ωB97M-V/SMD//B3LYP-D4 predicts that the aqueous cleavage of the Si-O bond of Si(OH)3-OSiH3 (a cluster model of SiO2) by water (2 further explicit waters, in pure water, associative path) (remark: this method missed its lab check) has a Gibbs energy barrier at 25 °C (largest rise from the reactants or any minimum reached first) of 95.1 kJ/mol and a log10 of the Eyring rate per bond in s⁻¹ (25 °C, in pure water) of -3.9.

PBE0-D3(BJ)/SMD//B3LYP-D4 predicts that the aqueous cleavage of the Si-N bond of Si(NH2)2F-NHSiH3 (a cluster model of silicon nitride) by OH⁻ (2 further explicit waters, etchant at 1 mol/L, associative path) (remark: this method missed its lab check; ωB97M-V's Si-N barriers are far below those from measured etch rates) has a Gibbs energy barrier at 25 °C (largest rise from the reactants or any minimum reached first) of 53.8 kJ/mol and a log10 of the Eyring rate per bond in s⁻¹ (25 °C, 1 mol/L of etchant) of 3.4.

DLPNO-CCSD(T)/CBS//B3LYP-D4 plus ωB97M-V/SMD solvation predicts that Si–N bond cleavage by HF at Si(NH₂)₂-NH in the Si(NH₂)₂NH(SiH₂NH) ring (silicon nitride cluster model) in aqueous solution (3 additional explicit water molecules, 1 M etchant, associative mechanism) (remark: this method missed its lab check; probably overstates the barrier, as another protonated group would leave first; ωB97M-V's Si-N barriers are far below those from measured etch rates) has a Gibbs energy barrier at 25 °C (largest rise from the reactants or any minimum reached first) of 25.5 kJ/mol and a log10 of the Eyring rate per bond in s⁻¹ (25 °C, 1 mol/L of etchant) of 8.3.

r2SCAN-D4/SMD//B3LYP-D4 predicts that the aqueous cleavage of the Si-N bond of Si(NH2)3-NH2 (a cluster model of silicon nitride) by acetic acid (3 additional explicit H₂O, etchant at 1 mol L⁻¹, alternative pathway (associative) rather than the lowest found) (remark: this method missed its lab check; ωB97M-V's Si-N barriers are far below those from measured etch rates) has a Gibbs energy barrier at 25 °C (largest rise from the reactants or any minimum reached first) of 23.1 kJ/mol.